DFT results

| formula | symmetry | system | functional | remark | result |
|---|---|---|---|---|---|
| Cr2NbO6 | Fdd2 | - | r2SCAN+U | - | theoretical band gap 0.1 eV |
| Sc4PtSi4 | C2/m | (001) surface | r²SCAN | - | E_surf 1.5 J/m^2 |
| MgSi3S2 | R-3m | - | r²SCAN | - | formation energy from the elements -0.7 eV/atom |
| ordered Cr2Se0.5S2.5 | Iba2 | - | r2SCAN+rVV10 | - | net spin moment 1.2 μB/atom |
| Y8MnFe3Sc3AlO24 | Cc | - | HSE | - | mean altermagnetic spin-splitting energy calculated with the HSE06 hybrid functional 0.132 eV |
| Sc6MnNi | Pnma | - | r²SCAN | - | maximum local magnetic moment 3.40 μB; magnetisation μ0M 0.00 T; unsigned degree of spin polarisation at EF 19 %; magnetic energy difference ΔE = E_other − EFM (lowest-energy other order) 20 meV per magnetic atom |
| (001) Hf8C2N3 surface | C2/m | - | r²SCAN | - | vacuum work function 3.9 eV |
| (001) KBaNbMoO6 surface | Fddd | - | r²SCAN | - | E_surf 1.1 J/m^2 |
| BaNiTiO4 | I4/mmm | - | r2SCAN+U | - | maximum local magnetic moment 1.64 μB; magnetisation μ0M 0.00 T; magnetic energy difference ΔE = E_other − EFM (lowest-energy other order) -104 meV per magnetic atom |
| Hf2Zr2Mn3 | P6/mmm | - | r²SCAN | - | theoretical band gap 0.0 eV |
| NiFe3O6 | P2_1 | - | r2SCAN+U | - | bulk modulus 200 GPa |
| MgSc2Te4 | C2/m | - | r2SCAN+rVV10 | - | formation energy from the elements -1.3 eV/atom |
| TaRuAs | Pnma | - | r²SCAN | - | volume 15 Å^3/atom |
| K5AgO2S | P4/mmm | - | r2SCAN+rVV10 | - | volume 27 Å^3/atom |
| Ti4Mo | I4/m | - | r²SCAN | the magnetic order is undecided | net spin moment 0.0 μB/atom |
| Ca2CrOsO6 | P2_1/c | - | r²SCAN | - | net spin moment 0.0 μB/atom |
| YZrFe3Al | P6_3mc | - | r²SCAN | - | bulk modulus 104 GPa |
| Sc16RuGa6Al8Si | Fm-3m | - | r²SCAN | - | bulk modulus 87 GPa |
| Co2Zr2TaN5 | C2/m | - | r²SCAN | - | maximum local magnetic moment 1.91 μB; magnetisation μ0M 0.00 T; magnetic energy difference ΔE = E_other − EFM (lowest-energy other order) -70 meV per magnetic atom |
| MgZrAs2Se6 | P-3m1 | - | r2SCAN+rVV10 | - | net spin moment 0.0 μB/atom |
| MgSb4Te4 | R-3m | - | r2SCAN+rVV10 | - | modulus of rigidity 17 GPa; Young modulus 43 GPa |
| KLaRuH6 | F-43m | - | r²SCAN | - | density 4.42 g/cc; decomposition energy (negative if stable) -61 meV/atom; cohesive energy of the solid 3.33 eV/atom |
| Mn2Fe2Co | R3m | - | r²SCAN | - | formation energy from the elements 0.0 eV/atom |
| LiFeCo2 | P4/mmm | (001) surface, another cut | r²SCAN | - | E_surf 1.3 J/m^2 |
| Mn2Co | Imma | - | r²SCAN | - | volume 13 Å^3/atom |
| Mn6CrO7 | P-4m2 | - | r2SCAN+U | - | formation energy from the elements -1.9 eV/atom |
| SiCN2 | Pmn21 | - | r²SCAN | - | formation energy from the elements 0.0 eV/atom |
| Ni12Al11Si | P4/mmm | - | r²SCAN | - | formation energy from the elements -0.7 eV/atom |
| ordered FeGa1.5Al2.5 | P2_1 | - | r²SCAN | - | volume 15 Å^3/atom |
| LiSbF6 (lithium hexafluoroantimonate(V)) | R-3 | (01-12) surface | r2SCAN+rVV10 | - | E_surf 0.3 J/m^2 |
| Ti3MoN5 | I-4 | - | r²SCAN | - | volume 10 Å^3/atom |
| CrAgGe2 | P1 | - | r²SCAN | the magnetic order is undecided | net spin moment 0.2 μB/atom |